Computed values

indium gallium zinc oxide (InGaZnO$_{4}$) [P2/m], F interstitial, Ga and Zn ordered in rows, charge -1, Cs symmetry, local vibrational mode: the highest of 3, mostly of atoms other than the defect's F by r2SCAN (remark: its lab check passed, but had no case like this) -> harmonic wavenumber 752 cm-1
the reaction CCCC* → CCC* + C* on Ru(10-15) by harmonic transition-state theory on optB88-vdW//rev-vdW-DF2 (remark: the same calculation in rev-vdW-DF2 missed its lab check on barriers) -> log10 of the forward rate constant in s⁻¹ (200 °C) 2.2, log10 of the forward rate constant in s⁻¹ (300 °C) 4.1, log10 of the forward rate constant in s⁻¹ (400 °C) 5.5, log10 of the backward rate constant in s⁻¹ (300 °C, per site at unit coverages) 2.8
W [Im$\bar{3}$m], O bound to a monovacancy by RPBE on rescaled r²SCAN geometries (remark: not checked against measurements) -> log10 of the vacancies per host atom needed to trap half of the O (100 °C) -42.1, log10 of the vacancies per host atom needed to trap half of the O (400 °C) -23.6, log10 of the vacancies per host atom needed to trap half of the O (800 °C) -15.0
amorphous SiO2 with 4.1 OH per nm², N,N-dimethylaniline adsorbed, 1.45 nm² cell, gas at 10 Pa by transition-state theory on ωB97M-V//r²SCAN+rVV10 (remark: not checked against measurements; one patch of a glass that a learned potential made; the slab has a lower form) -> log10 of the equilibrium fractional coverage by the intact molecule, ignoring reactions (250 °C) -3.6
Ga–Br pair (neutral atoms, isolated), lowest electronic state found, classical scattering by the repulsive part of the potential, Br striking Ga at rest, by laboratory energy by scalar-relativistic r²SCAN (remark: not checked against measurements) -> nuclear stopping cross section (at 215 eV) 419 eV Å², nuclear stopping cross section (at 644 eV) 780 eV Å², nuclear stopping cross section (at 2146 eV) 1460 eV Å², nuclear stopping cross section (at 6438 eV) 2270 eV Å²
gas-phase formation of AlH(CH$_{3}$)Cl and AlH$_{2}$(CH$_{3}$) from Al(CH$_{3}$)$_{2}$Cl and AlH$_{3}$ via ligand exchange by PBE0-D3(BJ)//ωB97X-D3(BJ) (remark: not checked against measurements) -> reaction enthalpy at 298 K 3.9 kJ/mol
Ta3N5 [Cmcm], Ru on Ta's site, on the 8f site with 6 N neighbours at a mean 2.09 Å by HSE06 (remark: less sure for a partly filled d or f shell) -> transition level above valence band (+3/0) 0.86 eV, transition level below conduction band (+3/0) 1.41 eV, transition level above valence band (0/-1) 1.23 eV, transition level below conduction band (0/-1) 1.04 eV, transition level above valence band (-1/-2) 1.54 eV, transition level below conduction band (-1/-2) 0.73 eV
gas-phase dissociation InMe(OEt) → InMe + OEt by r²SCAN-D4//ωB97X-D3(BJ) (remark: not checked against measurements; a structure keeps a stray imaginary mode) -> bond dissociation energy at 0 K 1.88 eV
CoHF$_{2}$ → CoHF + F (gas phase) by ωB97M-V//ωB97X-D3(BJ) (remark: not checked against measurements) -> bond dissociation energy at 0 K 3.56 eV
W in place of one Si atom 1.4 Å below the Si-terminated NiSi2(111) surface by r²SCAN+rVV10 on rescaled rev-vdW-DF2 geometries (remark: the same calculation in rev-vdW-DF2 missed its lab check on pure metals) -> substitution energy (W taken from solid W, Si returned to solid Si) 1.97 eV, segregation energy (from the like site 4.6 Å deep, negative if this site is favored) 0.14 eV
gallium arsenide (GaAs), O atom occupying an As lattice site, charge 0, spin 1/2, about C3v symmetry, nucleus: As with 4 Ga at 2.44 to 2.46 Å, 2.46 Å from the atom with the most spin, mean of 3 alike by PBEsol on HSE06 geometries (remark: this charge is never the stable one) -> quadrupole coupling eQVzz/h of ⁷⁵As 23.5 MHz, net spin on the atom (in its Voronoi cell) 0.045 electrons
one additional Mg atom in an sp²-bonded amorphous BN network, charge 0, mean over cells by r2SCAN (remark: the glass is a bond-switching model) -> Bader charge of Mg (at the start of migration) 1.73 e, net spin moment (at the start of migration) 0 μB, distance from Mg to its nearest atom (at the start of migration) 2.03 Å, strain energy of the glass (at the start of migration) 2.73 eV